orthorhombic Ga2Au5Ag (Immm) / r²SCAN / Ag 4d partial density of states at the Fermi level per eV per Ag atom: 0.059 / Au 5d partial density of states at the Fermi level per eV per Au atom: 0.10 / Ga 4s partial density of states at the Fermi level per eV per Ga atom: 0.12 / Ga 4p partial density of states at the Fermi level per eV per Ga atom: 0.46
Ca2IrZn3 (P63/mmc) / r²SCAN / Fermi-level density of states g(EF) in the presence of SOC: 0.57 per eV per atom / E_coh (SOC): 2.93 eV per atom
orthorhombic Ni2Mg2Sc3 (Cmmm) / r²SCAN / total magnetic moment per atom: 0.00 μ_B/atom
rhombohedral Zn4MgCa2Ba (R-3m) / r²SCAN / average net Bader charge per Ba atom: 1.16 e / average net Bader charge per Ca atom: 1.27 e / average net Bader charge per Mg atom: 1.21 e / average net Bader charge per Zn atom: -1.23 e
cubic CoMn7 (Im-3m) / r²SCAN / formation energy from the elements: -0.02 eV per atom
tetragonal AgPd2 (I4/mmm) / r²SCAN / ε″ (interband, 0.5 eV): 53 / ε″ (interband, 0.75 eV): 48 / ε″ (interband, 1 eV): 37 / ε″ (interband, 1.25 eV): 26 / ε″ (interband, 1.5 eV): 24 / ε″ (interband, 2 eV): 16
tetragonal Al3CuPr (I4mm) / r²SCAN / σ_abs/V for a small spherical nanoparticle in water at λ = 400–700 nm: 12 μm²/μm³ / σ_abs/V for a small spherical nanoparticle in water at λ = 700–1350 nm: 4.6 μm²/μm³
tetragonal ZnRh4 (I4/m) / r²SCAN / formation energy from the elements: -0.15 eV per atom
monoclinic Zr3HfSi4 (Pm) / r²SCAN / elastic stiffness C46: 0.1 GPa
trigonal Zr3HfC2Sb2 (P3m1) / r²SCAN / principal component of the electric field gradient at the hafnium site: 6.32 ×10²¹ V/m² / (Vxx − Vyy)/Vzz at the Hf site: 0.00 / magnitude of e²qQ/h at the Hf site: 515 MHz / highest nuclear quadrupole resonance frequency of hafnium: 110 MHz
triclinic AgLu3O6 (P-1) / HSE06 / calculated energy gap: 2.19 eV
hexagonal Al3Pd2La (P6/mmm) / r²SCAN / plasma energy: 5.42 eV / RMS Fermi velocity: 6.90 ×10⁵ m/s / resistivity–mean free path product (ρλ): 12.4 ×10⁻¹⁶ Ω m² / lowest free-carrier plasma energy: 5.04 eV / largest principal value of ωp: 5.60 eV / resistivity–mean free path product along the best axis: 11.2 ×10⁻¹⁶ Ω m²
rhombohedral Rh4Mg3Ge (R-3m) / r²SCAN / shear modulus μ: 83.5 GPa / Young's modulus: 212 GPa / Poisson's ratio σ: 0.27 / calculated density: 8.12 g/cm^3 / incompressibility K: 152 GPa / universal anisotropy index A^U: 0.03
orthorhombic ZrCr2O7 (Pnnm) / r2SCAN+U / average net Bader charge per Cr atom: 2.17 e / average net Bader charge per Zr atom: 2.75 e / average net Bader charge per O atom: -1.01 e
orthorhombic PtPd2Ti (Amm2) / r²SCAN / real permittivity ε′ at 633 nm: 5.8 / dielectric loss factor ε″ at 633 nm wavelength: 43
orthorhombic AlAu2Ag2 (Cmc21) / r²SCAN / ε″ (interband, 0.5 eV): 112 / ε″ (interband, 0.75 eV): 50 / ε″ (interband, 1 eV): 36 / ε″ (interband, 1.25 eV): 28 / ε″ (interband, 1.5 eV): 22 / ε″ (interband, 2 eV): 13